Relaxed structures from a DFT study of these cases:
- N on O's site with added H near the interface of amorphous Al2O3 on ZnO(11-20)
- N on O's site near the interface of amorphous Al2O3 on ZnO(11-20)

They can include metastable forms and reference structures, such as a clean host or a free molecule. Learned potentials proposed many of the starting structures, and made any amorphous part.

A periodic cell (Al50HNO138Zn64, charge +3, net moment 1 μB), relaxed in r2SCAN:
254
Lattice="11.2082 0 0 0 10.4233 0 0 0 24.4161" pbc="T T T"
Zn 7.529 2.569 0.331
O 3.916 7.177 0.533
O 9.602 1.778 0.597
Zn 3.802 5.181 0.628
O 7.546 10.079 0.611
Zn 9.537 10.225 0.591
Zn 1.859 2.64 0.816
O 1.855 4.635 0.781
O 9.445 7.279 0.849
Zn 1.964 7.919 0.768
Zn 7.626 7.961 0.826
O 1.986 9.816 0.847
Zn 3.728 0.094 0.943
O 3.771 2.095 0.872
O 7.612 4.48 0.882
Zn 9.337 5.26 0.937
O 6.694 2.075 2.227
Zn 6.697 0.12 2.321
Zn 10.327 2.543 2.267
O 4.726 4.667 2.297
Zn 6.603 5.241 2.305
Zn 4.798 7.819 2.254
O 10.356 9.793 2.343
O 1.009 1.975 2.396
Zn 4.858 2.698 2.416
O 10.402 4.538 2.387
O 1.104 7.205 2.441
O 6.663 7.208 2.357
Zn 10.46 7.835 2.431
O 4.851 9.805 2.35
Zn 1.005 10.415 2.369
Zn 1.029 5.254 2.482
O 9.453 1.979 3.931
Zn 7.598 2.628 3.869
O 7.574 4.61 3.913
O 3.89 7.22 3.908
O 7.592 9.8 3.909
Zn 3.879 0 3.959
Zn 9.456 0.003 3.964
O 3.879 1.981 3.956
Zn 2.003 2.588 3.983
O 2.01 4.566 4.015
Zn 3.85 5.247 3.961
Zn 9.457 5.188 4.004
O 9.469 7.166 3.998
Zn 7.611 7.822 3.968
Zn 2.027 7.852 4.031
O 2.007 9.822 3.99
O 6.69 1.97 5.505
Zn 10.412 2.583 5.54
Zn 4.818 7.812 5.544
Zn 6.688 10.413 5.543
O 1.069 1.961 5.596
Zn 4.826 2.604 5.561
O 4.812 4.583 5.55
O 10.416 4.56 5.59
Zn 1.07 5.194 5.628
Zn 6.672 5.216 5.551
O 1.079 7.172 5.621
O 6.681 7.186 5.585
Zn 10.416 7.795 5.602
O 4.822 9.786 5.555
O 10.398 9.775 5.575
Zn 1.049 10.412 5.593
Zn 7.651 2.573 7.109
O 7.639 4.546 7.118
Zn 3.855 10.397 7.144
O 3.89 1.947 7.158
O 9.504 1.926 7.168
Zn 2.025 2.581 7.195
O 2.025 4.554 7.223
Zn 3.881 5.196 7.177
Zn 9.504 5.177 7.228
O 3.894 7.169 7.166
O 9.487 7.157 7.217
Zn 2.025 7.78 7.235
Zn 7.615 7.78 7.208
O 2.002 9.758 7.186
O 7.607 9.769 7.162
Zn 9.491 10.375 7.22
O 6.708 1.964 8.733
Zn 4.84 2.59 8.75
Zn 6.702 5.136 8.739
O 4.799 9.741 8.734
Zn 6.603 0.018 8.764
O 1.134 1.929 8.832
Zn 10.471 2.53 8.761
O 10.458 4.502 8.812
O 4.823 4.555 8.786
O 6.706 7.101 8.835
Zn 10.463 7.74 8.822
Zn 4.854 7.761 8.781
O 10.436 9.727 8.844
Zn 1.085 10.375 8.814
Zn 1.11 5.143 8.867
O 1.12 7.125 8.864
H 8.265 9.331 9.319
N 7.777 9.599 10.182
Zn 7.723 2.513 10.316
O 7.667 4.485 10.302
O 9.584 1.848 10.39
O 3.973 1.929 10.369
Zn 2.11 2.557 10.419
Zn 3.912 5.149 10.421
O 9.553 7.032 10.409
O 3.95 7.124 10.409
O 2.027 9.718 10.386
Zn 3.871 10.369 10.352
O 2.04 4.538 10.49
Zn 9.552 5.052 10.477
Zn 7.649 7.614 10.508
Zn 2.083 7.75 10.455
Zn 9.633 10.305 10.61
O 4.964 9.734 11.86
O 6.83 1.786 11.975
Zn 10.609 2.374 11.955
Zn 4.93 2.469 12.012
Zn 6.811 5.059 11.992
Zn 4.875 7.741 12.042
Zn 6.865 10.178 11.957
O 1.28 1.798 12.084
O 10.542 4.331 12.068
O 4.909 4.488 12.054
Zn 10.463 7.601 12.053
Zn 1.215 10.223 12.148
Zn 1.159 5.123 12.214
O 1.225 7.166 12.219
O 10.553 9.588 12.202
O 6.719 7.038 12.25
O 8.016 4.098 13.111
O 8.097 9.26 13.128
O 9.222 6.498 13.182
O 2.698 9.409 13.179
O 3.746 1.598 13.325
O 9.362 1.53 13.389
Al 7.792 2.402 13.368
O 2.482 4.17 13.397
O 3.761 6.772 13.38
Al 4.194 10.313 13.458
Al 2.188 2.394 13.569
Al 9.657 4.817 13.615
Al 4.03 5.022 13.553
Al 7.864 7.566 13.571
Al 2.303 7.761 13.57
Al 9.609 9.939 13.896
O 0.234 5.537 14.309
O 5.567 9.958 14.407
O 0.731 2.812 14.489
O 11.127 0.252 14.6
Al 10.451 1.938 14.841
O 6.818 1.99 14.767
O 4.914 4.232 14.844
O 9.942 8.337 14.807
O 9.594 3.69 15.031
Al 11.139 7.059 15.118
O 1.362 8.103 15.069
Al 1.316 4.389 15.284
O 7.53 7.362 15.322
Al 6.795 0.252 15.357
O 8.561 10.38 15.498
O 2.746 5.558 15.704
Al 0.985 9.825 15.726
O 2.445 0.28 15.804
Al 6.183 3.259 15.826
O 2.608 2.948 15.961
O 6.876 4.879 16.224
Al 3.811 4.229 16.285
O 4.967 7.717 16.338
Al 8.989 7.838 16.268
Al 6.33 6.568 16.405
O 10.124 1.834 16.597
O 10.3 6.66 16.62
O 4.656 2.646 16.838
Al 10.003 3.598 16.755
O 0.383 4.401 16.842
Al 3.125 1.425 16.936
O 6.313 0.049 17.036
Al 3.444 6.78 16.994
Al 9.439 0.205 17.086
O 11.073 9.741 17.213
O 7.088 2.734 17.35
O 4.538 5.379 17.499
Al 5.024 9.137 17.643
O 1.742 6.843 17.732
O 8.691 8.809 17.686
Al 7.372 4.606 17.913
O 3.967 0.099 17.954
Al 0.198 5.941 17.967
O 7.185 6.585 18.005
O 9.131 4.368 18.109
Al 6.962 1.219 18.232
O 3.88 7.907 18.436
O 2.138 1.606 18.505
O 8.642 0.783 18.603
O 2.775 4.179 18.934
Al 7.582 8.093 18.884
Al 11.1 9.067 18.875
Al 1.307 3.073 19.145
Al 4.486 4.57 19.104
O 10.691 7.337 19.113
O 6.233 4.197 19.25
Al 2.353 7.67 19.173
O 6.15 9.129 19.156
Al 2.822 0.154 19.273
O 1.623 9.261 19.341
O 10.845 2.396 19.381
O 0.341 4.762 19.361
Al 9.938 3.958 19.716
O 6.257 1.481 19.928
Al 9.652 1.283 20.09
O 10.359 9.976 20.211
O 8.618 2.798 20.344
Al 6.934 3.139 20.52
O 2.155 6.651 20.512
O 8.15 7.732 20.513
Al 5.708 10.261 20.471
Al 9.807 6.974 20.617
Al 2.333 4.824 20.728
O 3.908 10.308 20.716
O 4.184 4.762 20.845
O 1.722 3.085 20.921
O 9.458 5.249 20.882
O 6.865 4.399 21.81
O 11.004 7.617 21.788
O 6.633 9.657 21.857
O 10.099 1.211 22
Al 10.847 9.971 21.976
O 1.354 0.194 22.064
Al 7.088 7.798 22.126
Al 1.625 1.998 22.242
Al 5.283 5.105 22.151
O 5.442 6.865 22.169
Al 1.58 7.106 22.169
Al 8.616 4.965 22.449
O 1.843 5.295 22.415
Al 3.112 10.13 22.375
O 2.897 8.29 22.575
O 3.278 1.604 22.759
O 8.432 6.774 22.824
O 8.724 3.342 23.148
Al 10.093 2.308 23.385
Al 4.554 7.937 23.425
O 0.643 2.802 23.537
O 10.139 9.234 23.451
O 4.65 4.188 23.553
O 10.28 5.297 23.604
Al 10.199 7.372 23.552
O 4.495 9.824 23.6
Al 6.34 10.165 23.617
O 6.115 1.575 23.658
Al 4.548 2.411 23.697
Al 0.829 5.072 23.794
O 6.372 8.263 23.836
O 0.832 6.987 23.945

A periodic cell (Al50HNO138Zn64, charge +3, net moment 1 μB), relaxed in r2SCAN:
254
Lattice="11.2082 0 0 0 10.4233 0 0 0 24.4161" pbc="T T T"
Zn 7.537 2.571 0.324
O 3.928 7.172 0.53
O 9.613 1.776 0.592
Zn 3.808 5.177 0.628
O 7.561 10.076 0.605
Zn 9.552 10.222 0.583
Zn 1.872 2.63 0.812
O 1.865 4.626 0.777
O 9.457 7.275 0.842
Zn 1.976 7.925 0.76
Zn 7.639 7.96 0.828
O 1.995 9.825 0.807
O 3.784 2.09 0.873
O 7.621 4.484 0.869
Zn 9.346 5.259 0.937
Zn 3.74 0.086 0.951
O 6.707 2.075 2.216
Zn 4.813 7.815 2.248
Zn 6.719 0.119 2.317
Zn 10.345 2.538 2.259
O 4.738 4.663 2.292
Zn 6.615 5.24 2.296
O 4.877 9.801 2.348
O 10.378 9.787 2.325
O 1.023 1.968 2.392
Zn 4.871 2.695 2.414
O 10.415 4.532 2.381
O 1.119 7.199 2.431
O 6.678 7.208 2.358
Zn 10.478 7.831 2.422
Zn 1.032 10.405 2.353
Zn 1.042 5.25 2.479
Zn 9.482 0.004 3.938
O 9.469 1.98 3.928
Zn 7.615 2.633 3.851
O 7.585 4.614 3.909
O 3.909 7.215 3.903
O 7.617 9.804 3.908
O 3.899 1.972 3.959
Zn 2.022 2.578 3.973
O 2.024 4.557 4.01
Zn 3.862 5.243 3.953
Zn 9.468 5.183 3.997
O 9.479 7.159 3.984
Zn 2.044 7.844 4.02
Zn 7.625 7.826 3.967
O 2.042 9.812 3.975
Zn 3.91 10.414 3.956
Zn 6.711 0.009 5.53
O 6.709 1.983 5.499
Zn 10.441 2.58 5.527
O 4.828 4.578 5.544
Zn 6.68 5.24 5.533
Zn 4.829 7.805 5.537
O 10.455 9.759 5.527
O 1.093 1.951 5.593
Zn 4.842 2.602 5.557
O 10.427 4.556 5.588
Zn 1.085 5.185 5.62
O 1.093 7.16 5.611
O 6.698 7.208 5.597
Zn 10.433 7.779 5.58
O 4.855 9.781 5.572
Zn 1.105 10.401 5.58
Zn 7.69 2.644 7.051
O 7.65 4.597 7.116
O 3.875 7.13 7.135
O 7.687 9.79 7.13
Zn 3.871 10.411 7.114
O 3.918 1.942 7.177
O 9.518 1.925 7.16
Zn 2.034 2.563 7.196
O 2.02 4.535 7.228
Zn 3.877 5.149 7.16
Zn 9.528 5.192 7.22
O 9.498 7.167 7.205
Zn 2.011 7.775 7.229
Zn 7.633 7.797 7.221
O 2.032 9.755 7.208
Zn 9.604 10.369 7.153
O 6.776 2.037 8.724
Zn 6.716 5.152 8.739
Zn 7.313 0.222 8.788
O 1.126 1.924 8.828
Zn 10.459 2.529 8.772
Zn 4.878 2.574 8.758
O 10.442 4.505 8.826
O 4.835 4.554 8.796
O 6.697 7.139 8.846
Zn 4.789 7.559 8.778
Zn 10.445 7.755 8.816
O 4.645 9.611 8.827
O 10.419 9.733 8.838
Zn 1.066 10.37 8.812
Zn 1.099 5.14 8.858
O 1.104 7.119 8.862
H 5.555 9.72 9.151
O 7.657 4.528 10.325
N 7.641 9.658 10.346
O 9.548 1.816 10.38
O 3.972 1.94 10.377
Zn 2.089 2.562 10.403
Zn 7.725 2.577 10.384
Zn 3.898 5.096 10.438
O 3.908 7.073 10.437
O 9.516 7.074 10.412
O 1.954 9.698 10.414
O 2.02 4.532 10.494
Zn 9.545 5.088 10.482
Zn 2.049 7.733 10.46
Zn 7.633 7.696 10.495
Zn 3.738 10.416 10.452
Zn 9.534 10.218 10.575
Zn 10.576 2.355 11.927
O 4.87 9.715 11.873
O 6.811 1.787 12.01
Zn 4.921 2.479 12.037
Zn 6.799 5.084 12.013
Zn 4.851 7.721 12.038
O 1.257 1.798 12.067
O 10.529 4.321 12.065
O 4.9 4.489 12.083
Zn 10.445 7.604 12.062
Zn 1.142 5.117 12.215
O 1.203 7.158 12.23
O 10.512 9.584 12.205
Zn 1.152 10.22 12.172
Zn 6.74 10.175 12.185
O 6.703 7.053 12.26
O 8.01 4.103 13.112
O 9.215 6.489 13.186
O 8.094 9.243 13.163
O 2.646 9.414 13.212
O 3.716 1.6 13.329
O 9.358 1.527 13.396
Al 7.797 2.413 13.39
O 2.47 4.172 13.401
O 3.745 6.778 13.397
Al 2.158 2.401 13.537
Al 4.137 10.316 13.491
Al 9.658 4.809 13.618
Al 4.014 5.027 13.582
Al 7.857 7.546 13.582
Al 2.279 7.753 13.578
Al 9.613 9.93 13.901
O 0.227 5.528 14.315
O 5.634 10.023 14.299
O 0.73 2.804 14.493
O 11.138 0.244 14.598
Al 10.451 1.931 14.843
O 6.825 2.005 14.788
O 9.936 8.328 14.818
O 4.904 4.228 14.863
O 9.587 3.68 15.033
Al 11.132 7.049 15.13
O 1.356 8.089 15.088
Al 1.316 4.378 15.289
O 7.519 7.352 15.331
Al 6.812 0.272 15.364
O 8.57 10.39 15.502
O 2.747 5.554 15.704
Al 0.998 9.82 15.73
O 2.476 0.262 15.804
Al 6.176 3.264 15.844
O 2.595 2.952 16.005
O 6.876 4.877 16.236
Al 3.802 4.224 16.31
O 4.961 7.73 16.331
Al 8.981 7.822 16.277
Al 6.316 6.563 16.419
O 10.134 1.829 16.6
O 10.291 6.647 16.629
Al 10.004 3.592 16.758
O 0.38 4.401 16.842
O 4.66 2.643 16.854
O 6.297 0.046 17.022
Al 3.123 1.422 16.951
Al 3.44 6.784 16.992
Al 9.449 0.201 17.093
O 11.084 9.739 17.216
O 7.082 2.727 17.362
O 4.547 5.391 17.499
O 1.743 6.841 17.734
O 8.693 8.811 17.683
Al 5.019 9.134 17.658
Al 7.378 4.609 17.923
O 3.968 0.097 17.97
Al 0.198 5.937 17.974
O 7.185 6.591 18.009
O 9.134 4.363 18.11
Al 6.957 1.207 18.239
O 3.885 7.899 18.441
O 2.133 1.596 18.513
O 8.639 0.778 18.602
O 2.785 4.175 18.927
Al 7.588 8.098 18.889
Al 11.108 9.06 18.878
Al 1.31 3.07 19.147
Al 4.493 4.575 19.108
O 10.693 7.333 19.113
Al 2.358 7.664 19.179
O 6.157 9.14 19.154
Al 2.823 0.152 19.292
O 6.238 4.199 19.254
O 1.629 9.253 19.346
O 10.847 2.392 19.38
O 0.346 4.756 19.362
Al 9.941 3.952 19.718
O 6.257 1.48 19.932
Al 9.655 1.279 20.093
O 10.362 9.972 20.206
O 8.619 2.793 20.339
Al 6.938 3.136 20.525
O 2.161 6.642 20.513
O 8.156 7.733 20.512
Al 5.711 10.261 20.483
Al 9.81 6.97 20.622
Al 2.342 4.818 20.733
O 3.913 10.303 20.726
O 4.19 4.76 20.847
O 1.734 3.08 20.918
O 9.461 5.244 20.879
O 6.872 4.397 21.812
O 11.014 7.612 21.784
O 6.645 9.654 21.857
O 10.106 1.207 21.994
Al 10.856 9.968 21.972
O 1.362 0.192 22.052
Al 7.098 7.795 22.13
Al 1.634 1.994 22.242
Al 5.291 5.102 22.154
O 5.451 6.863 22.166
Al 1.588 7.099 22.172
O 1.851 5.287 22.416
Al 3.115 10.125 22.39
Al 8.628 4.96 22.454
O 2.904 8.283 22.575
O 3.284 1.599 22.763
O 8.446 6.771 22.816
O 8.732 3.333 23.138
Al 10.102 2.303 23.381
Al 4.564 7.934 23.425
O 10.147 9.23 23.442
O 0.651 2.798 23.531
Al 10.21 7.369 23.55
O 4.657 4.183 23.551
O 10.286 5.288 23.599
O 4.508 9.818 23.599
Al 6.351 10.162 23.619
O 6.124 1.572 23.651
Al 4.557 2.406 23.699
Al 0.835 5.064 23.794
O 6.384 8.258 23.836
O 0.838 6.98 23.942

A periodic cell (Al50HNO138Zn64, charge +3, net moment 1 μB), relaxed in r2SCAN:
254
Lattice="11.2082 0 0 0 10.4233 0 0 0 24.4161" pbc="T T T"
Zn 7.538 2.568 0.333
O 3.928 7.173 0.518
O 9.611 1.784 0.585
Zn 3.814 5.176 0.609
O 7.56 10.079 0.598
Zn 9.546 10.227 0.586
Zn 1.98 7.907 0.75
Zn 1.868 2.637 0.8
O 7.639 4.479 0.85
O 1.865 4.632 0.763
O 9.463 7.283 0.846
Zn 7.638 7.954 0.808
O 2.003 9.802 0.849
Zn 3.74 0.094 0.915
O 3.78 2.094 0.854
Zn 9.355 5.269 0.944
O 6.697 2.066 2.224
Zn 4.815 7.808 2.239
Zn 6.703 0.112 2.304
Zn 10.335 2.538 2.263
O 4.737 4.661 2.282
Zn 6.618 5.221 2.279
O 6.678 7.194 2.34
O 4.857 9.796 2.325
O 10.369 9.792 2.337
O 1.017 1.968 2.379
Zn 4.862 2.691 2.405
O 10.416 4.53 2.39
O 1.118 7.198 2.428
Zn 10.476 7.833 2.429
Zn 1.018 10.409 2.361
Zn 1.041 5.248 2.465
O 3.884 1.972 3.946
O 9.456 1.965 3.923
Zn 7.6 2.619 3.865
O 7.579 4.601 3.904
O 3.906 7.209 3.895
O 7.604 9.782 3.884
Zn 3.887 10.414 3.936
Zn 2.009 2.578 3.969
O 2.022 4.556 3.997
Zn 3.864 5.236 3.951
Zn 9.461 5.175 4.002
O 9.48 7.153 3.989
Zn 2.045 7.84 4.018
Zn 7.619 7.803 3.958
O 2.016 9.809 3.978
Zn 9.463 10.413 3.959
O 6.689 1.96 5.502
Zn 10.409 2.561 5.542
O 4.812 4.569 5.545
Zn 6.674 5.198 5.543
Zn 4.831 7.798 5.542
O 4.827 9.773 5.523
Zn 6.689 10.403 5.509
O 1.066 1.943 5.572
Zn 4.823 2.59 5.563
O 10.421 4.539 5.586
Zn 1.076 5.176 5.611
O 1.094 7.153 5.602
O 6.693 7.168 5.578
Zn 10.431 7.774 5.595
O 10.412 9.752 5.562
Zn 1.062 10.394 5.587
Zn 7.641 2.563 7.117
O 7.631 4.537 7.121
O 7.645 9.73 7.09
Zn 3.864 10.38 7.129
O 3.879 1.935 7.154
O 9.489 1.897 7.156
Zn 2.013 2.56 7.178
O 2.027 4.533 7.202
Zn 9.506 5.138 7.229
Zn 3.889 5.172 7.188
O 3.918 7.145 7.161
O 9.501 7.117 7.201
Zn 2.047 7.757 7.219
Zn 7.637 7.753 7.205
O 2.01 9.733 7.172
Zn 9.512 10.342 7.218
O 6.703 1.927 8.733
O 4.844 9.741 8.672
Zn 6.699 10.4 8.666
O 1.099 1.891 8.79
Zn 4.832 2.531 8.771
Zn 10.424 2.469 8.785
O 10.445 4.446 8.811
O 4.83 4.504 8.783
Zn 1.092 5.117 8.84
Zn 6.695 5.109 8.753
O 1.125 7.097 8.834
Zn 10.47 7.719 8.799
Zn 4.86 7.773 8.795
O 10.438 9.695 8.838
Zn 1.095 10.334 8.815
O 6.734 7.099 8.85
N 7.62 9.528 10.197
Zn 2.099 2.532 10.344
O 7.659 4.433 10.304
O 9.486 1.745 10.383
O 3.963 1.899 10.41
Zn 7.633 2.444 10.382
O 2.024 4.508 10.446
Zn 3.91 5.079 10.433
O 3.944 7.04 10.367
O 9.613 6.987 10.406
Zn 2.112 7.716 10.414
O 2.071 9.685 10.372
Zn 3.939 10.329 10.383
Zn 9.544 4.998 10.484
Zn 7.74 7.527 10.493
Zn 9.503 10.176 10.533
H 6.672 9.447 10.669
O 5.223 9.477 11.51
Zn 10.524 2.336 11.92
O 1.207 1.777 11.969
Zn 6.798 5.013 12.003
Zn 4.899 7.666 12.01
O 6.76 1.8 12.1
Zn 4.852 2.446 12.106
O 10.55 4.309 12.06
O 4.905 4.472 12.08
Zn 10.496 7.598 12.059
Zn 1.212 10.198 12.092
Zn 1.148 5.143 12.178
O 6.781 6.983 12.232
O 1.256 7.183 12.21
O 10.511 9.588 12.172
Zn 6.452 10.291 12.674
O 8.062 4.116 13.1
O 9.276 6.508 13.195
O 8.042 9.273 13.172
O 2.744 9.439 13.187
O 2.484 4.206 13.281
O 9.337 1.513 13.412
O 3.596 1.66 13.411
Al 7.796 2.448 13.438
Al 2.054 2.498 13.391
O 3.8 6.778 13.382
Al 2.348 7.769 13.546
Al 9.708 4.817 13.637
Al 4.019 5.018 13.601
Al 7.89 7.542 13.556
Al 9.603 9.956 13.882
Al 3.717 0.096 14.206
O 0.242 5.521 14.341
O 0.656 2.859 14.366
O 5.441 10.173 14.429
O 11.163 0.272 14.586
O 6.839 2.018 14.839
Al 10.444 1.96 14.836
O 9.978 8.365 14.799
O 4.91 4.176 14.855
O 9.553 3.682 15.054
Al 11.17 7.066 15.119
O 1.404 8.127 15.06
O 7.542 7.373 15.313
Al 6.797 0.312 15.435
Al 1.295 4.315 15.375
O 8.556 10.377 15.517
O 2.615 0.28 15.657
O 2.767 5.54 15.66
Al 1.016 9.838 15.696
Al 6.182 3.251 15.947
O 2.451 3.023 16.065
O 6.87 4.899 16.243
Al 3.793 4.141 16.289
O 4.978 7.744 16.32
Al 9.005 7.859 16.25
Al 6.335 6.58 16.407
O 10.154 1.821 16.594
O 10.316 6.699 16.616
Al 9.929 3.576 16.791
Al 3.186 1.567 16.949
O 4.711 2.654 16.92
O 0.302 4.397 16.882
Al 3.446 6.738 16.966
O 6.325 0.09 17.089
Al 9.464 0.207 17.096
O 11.146 9.767 17.195
O 7.309 2.788 17.352
O 4.535 5.368 17.478
O 1.739 6.815 17.712
O 8.749 8.83 17.687
Al 5.022 9.119 17.674
O 3.924 0.067 17.875
Al 7.417 4.634 17.921
Al 0.173 5.928 17.971
O 7.204 6.627 17.995
Al 7.019 1.305 18.233
O 9.18 4.467 18.16
O 3.886 7.879 18.419
O 2.134 1.586 18.476
O 8.672 0.774 18.623
O 2.783 4.157 18.912
Al 7.612 8.121 18.879
Al 11.119 9.06 18.858
Al 1.316 3.066 19.115
Al 4.5 4.532 19.066
O 10.702 7.336 19.112
Al 2.358 7.646 19.147
Al 2.83 0.138 19.235
O 6.261 4.208 19.238
O 6.155 9.12 19.162
O 1.64 9.242 19.324
O 10.85 2.412 19.358
O 0.389 4.778 19.408
Al 9.974 3.981 19.741
O 6.285 1.506 19.923
Al 9.68 1.287 20.089
O 10.395 9.978 20.196
O 8.648 2.812 20.358
Al 6.96 3.163 20.516
O 2.177 6.652 20.502
O 8.171 7.748 20.509
Al 5.736 10.281 20.457
Al 9.822 6.986 20.619
Al 2.318 4.816 20.685
O 3.928 10.316 20.679
O 4.188 4.748 20.813
O 1.736 3.059 20.895
O 9.483 5.264 20.906
O 6.88 4.418 21.809
O 11.022 7.644 21.782
O 6.651 9.669 21.847
O 10.121 1.2 21.989
Al 10.873 9.951 21.962
O 1.374 0.183 22.053
Al 5.281 5.108 22.119
Al 1.597 7.101 22.15
Al 7.1 7.805 22.113
Al 1.643 1.988 22.223
O 5.454 6.869 22.151
Al 3.133 10.127 22.343
O 1.835 5.284 22.386
Al 8.627 4.979 22.463
O 2.911 8.287 22.562
O 3.296 1.598 22.741
O 8.45 6.793 22.824
O 8.733 3.329 23.121
Al 10.111 2.297 23.371
Al 4.566 7.936 23.408
O 0.659 2.793 23.521
O 4.655 4.191 23.529
O 10.161 9.242 23.453
O 10.283 5.287 23.607
Al 10.214 7.383 23.55
O 4.508 9.824 23.579
Al 6.353 10.169 23.605
O 6.126 1.578 23.653
Al 4.559 2.414 23.678
Al 0.835 5.064 23.774
O 6.381 8.266 23.824
O 0.843 6.979 23.93
